Calculated properties

r2SCAN with semicore states predicts that an In atom (bonded to 4 O at 1.98 to 2.05 Å) in amorphous In-Ga mixed oxide with a molar In-to-Ga ratio of 2:1 (undefected host, quenched structure no. 6) (remark: such values missed their lab check, which had only other elements; a learned potential made the glass; the sign means little, as η is near 1) has a quadrupole coupling C_Q of ¹¹⁵In of 227 MHz.

LAK on r2SCAN geometries gives an In atom (bonded to 5 O; 3.50 Å from the defect) at interstitial H (charge -1; as H on metal; nearest metals In at 2.0 Å, In at 2.0 Å, Ga at 2.6 Å, Zn at 3.2 Å and In at 3.3 Å) in a-InGaZnO (In:Ga:Zn = 2:3:1) (remark: such values missed their lab check, which had only other elements; a learned potential made the glass; usually not the lowest form at this charge) a quadrupole coupling C_Q of ¹¹⁵In of -287 MHz.

r2SCAN with semicore states predicts that an In atom (bonded to 6 O at 2.16 to 2.34 Å) in a-InGaZnO (In:Ga:Zn = 3:1:1) (undefected host, quenched structure no. 6) (remark: such values missed their lab check, which had only other elements; a learned potential made the glass; the sign means little, as η is near 1) has a quadrupole coupling C_Q of ¹¹⁵In of 108 MHz.

HSE06 on r2SCAN geometries gives an In atom (with a share of the trapped electrons; neighbours O at 2.07, 2.22, 2.27 and 2.46 Å; nearest metal In at 2.87 Å; 2.97 Å from the defect) at interstitial H (charge -1; as a hydroxyl; nearest metals Zn at 2.5 Å, In at 2.8 Å, In at 3.0 Å, In at 3.1 Å and Zn at 3.2 Å) in amorphous In-Ga-Zn oxide (In:Ga:Zn = 2:1:2) (remark: such values missed their lab check, which had only other elements; a learned potential made the glass; metals trap two of the electrons, and in HSE06 such forms are almost never as stable as charge +1) a quadrupole coupling C_Q of ¹¹⁵In of -345 MHz and a field-gradient asymmetry η of 0.17.